| compound | space group | system | theory | remark | result |
|---|---|---|---|---|---|
| Si(100)-(2×1):F with one F per dimer atom | - | etch step F2(g) → F (on a further Si and a further Si) + F (on the site's own Si), with the surface's Si-Si parted (the first reaction of F2 near the Si-Si dimer bond of (*Si)2(*SiF)SiF; biaxially strained by +2%), 1.23 nm² surface cell | RPBE//r2SCAN+rVV10 | not checked against measurements | initial-state adsorption energy Ead (negative for binding) 0.09 eV; reaction energy from separated reactants to product -5.69 eV |
| WC | P-6m2 | free-standing 0.6 nm diameter [2-1-10] nanowire, 8 atoms per repeat, as W4C4, 300 K, current along the wire | PBEsol + non-self-consistent spin-orbit coupling on rescaled r2SCAN geometries | not checked against measurements | ballistic electrical conductance for a chemical potential shift of -0.2 eV 4.40 G₀; ballistic electrical conductance for a chemical potential shift of -0.1 eV 4.15 G₀; ballistic electrical conductance for a chemical potential shift of +0.1 eV 3.29 G₀; ballistic electrical conductance for a chemical potential shift of +0.2 eV 3.12 G₀ |
| bare Mo(110) substrate | - | ordered monolayer of the amine C8H19N (R-NH2 → RNH2*, R = octyl), Γ = 3.58 molecules nm⁻², 1/cell | BEEF-vdW on rev-vdW-DF2 geometries | this kind of calculation missed its lab check; such changes were mostly too negative | work-function modification Δϕ due to the coating -2.20 eV |
| reaction Ni(acac)2(g) + Si2H6(g) → NiSi2(s) + 3 C2H2(g) + 4 CO(g) + 7 H2(g) | - | acac: acetylacetonate | rev-vdW-DF2 | this method missed its lab check, putting depositions too far uphill | electronic reaction energy ΔEr 11.82 eV; Gibbs reaction energy at 200 °C, all gases at 1 bar each 2.36 eV; Gibbs reaction energy at 300 °C, all gases at 1 bar each 0.70 eV; Gibbs reaction energy at 400 °C, all gases at 1 bar each -0.97 eV |
| an isolated pair of neutral H and Fe atoms | - | lowest electronic state found, relative to the separate atoms | scalar-relativistic PBE0 | not checked against measurements | potential energy of interaction with the atoms 0.6 Å apart 33.33 eV; potential energy of interaction with the atoms 0.7 Å apart 18.73 eV; potential energy of interaction with the atoms 0.8 Å apart 10.44 eV; potential energy of interaction with the atoms 0.9 Å apart 5.432 eV; potential energy of interaction with the atoms 1 Å apart 2.319 eV; potential energy of interaction with the atoms 1.1 Å apart 0.385 eV |
| coherent epitaxial Nb film on V(100) | - | - | RPBE | the same calculation in r2SCAN+rVV10 missed its lab check on wetting; the slab's magnetism may be an artefact | layer 1 addition energy per atom, relative to the equilibrium bulk metal (negative: wets) -0.07 eV; energy per atom to add ML 2, referenced to strain-free bulk metal 0.41 eV; energy per atom to add ML 3, referenced to strain-free bulk metal 0.17 eV; surface energy change Δγ at 1 ML, with the film metal referenced to its bulk -0.13 J m-2; first-layer binding energy per atom with respect to isolated gas-phase atoms (positive if bound) 6.46 eV; E_buried − E_overlayer per film atom, for the first monolayer under the top substrate layer 0.52 eV |
| unsupported 6-cation-layer (001) slab cleaved from ferroelectric o-ZrO2 (Pca21) | - | polar c axis, 2 H2O adsorbed on each surface per 27 Å² cell, surfaces labeled by the as-cut polarization | r2SCAN+rVV10 | not checked against measurements; the film left that phase as it relaxed, and what it became depends on the search | cation sublattice layer spacing L1–L2 (L1 at the positive face of the polarization P) 2.767 Å; cation sublattice layer spacing L2–L3 (L1 at the positive face of the polarization P) 2.365 Å; cation sublattice layer spacing L3–L4 (L1 at the positive face of the polarization P) 2.809 Å; cation sublattice layer spacing L4–L5 (L1 at the positive face of the polarization P) 2.360 Å; cation sublattice layer spacing L5–L6 (L1 at the positive face of the polarization P) 2.778 Å |
| 4-monolayer-thick WSe2 film stacked AbA/BcB/AbA/BcB from bottom to top | - | sites labeled bottom to top, uppercase for anions, external vertical electric field D/ε0, upward taken as positive, frozen geometry | rev-vdW-DF2 | not checked against measurements | out-of-plane electronic sheet polarizability divided by ε_0 (slope of the potential step as a function of field) 22.69 Å |